Formula	Symmetry	Functional	Computed E_g^dir [eV]
HfSiO4	Fmmm	revPBE	4.503